Calculated properties

According to rev-vdW-DF2, H loss from adsorbed SiHCl₃ to give SiCl₃* and H* on the Co/Si termination of CoSi(100) after preadsorption of 7.7 O atoms nm⁻² (1.17 nm² cell) (remark: the layer has a lower arrangement that the search missed; the surface itself rearranges; counts from the reactant's rearranged layer; the barrier may be too low, as DFT didn't follow the whole path) has a breaking Si-H bond distance at the TS of 2.35 Å, a magnitude of the TS imaginary frequency with the slab atoms held fixed of 582 1/cm, a q_ads(TS), net Bader charge of -0.40 e and a ZPE(TS) − ZPE(reactant state) of -0.08 eV.